DFT results

Crystal & Case & Functional & Remark & log10[k$_{des}$(product) (s⁻¹)] at 250 °C \\
\hline
(101)-oriented α-cristobalite SiO$_{2}$ with surface Si–H species at an areal density of 4.9 nm⁻² & reaction Si-H* + SiMe3(NMe2) → Si-NMe2* + SiHMe3 (SiMe3(NMe2) = (dimethylamino)trimethylsilane), 1.63 nm² cell, gas at 10 Pa & transition-state theory on optB88-vdW//r²SCAN+rVV10 & not checked against measurements & 12.3 \\